Calculated properties

Crystal	Space group	System	Method	Remark	Result
LiNaPbSe₄Zn	Pc, No. 7	-	PBEsol+D3(BJ)	-	cell volume per atom 26.3 A^3/atom
Mg₄S₃Te₃Zn₂	P1, No. 1	-	PBEsol	-	bulk modulus B0 50 GPa
BeCdHgTe₃	Imm2, No. 44	same cell size and shape as BeHgZnTe₃	r2SCAN	without LO-TO splitting	highest optical phonon frequency at Γ 450 cm⁻¹
CoCuIn₃	P3m1, No. 156	-	PBEsol	-	average DOS within approximately ±0.2 eV of the Fermi level 0.379 states/eV per atom; G_Hill 48.45 GPa; aggregate Young's modulus Y (VRH) 125.5 GPa; single-crystal elastic constant C11 157.1 GPa; single-crystal elastic constant C12 79.12 GPa; single-crystal elastic constant C13 61.17 GPa
GeSiTa	Fdd2, No. 43	-	HSE06	-	cell volume per atom 15.4 A^3/atom
Al₅As₅GaP	P3m1, No. 156	-	HSE06	-	cell volume per atom 22.5 A^3/atom
CaPt₃SrZn	R3m, No. 160	-	LDA	-	heat of formation -0.91 eV atom⁻¹
1T-silicon ditelluride	-	uniaxial strain ε = +1% along [112̄0]	HSE06+D3(BJ)	-	average band velocity magnitude at EF 5.513 10⁵ m/s; strain energy Es 0.094 meV/atom; applied uniaxial stress (σ > 0 for tension) 0.405 GPa